Simulation summary

NbSn2 (I4/mmm) by hybrid DFT (HSE06) (remark: doubtful: it includes the strain energy of another functional's geometry) -> formation energy from the elements -0.10 eV atom⁻¹
tetragonal KMg$_4$SbBi$_2$ (P4/mmm, #123) by SevenNet-l3i5 (machine-learned potential) -> formation energy from the elements -0.35 eV atom⁻¹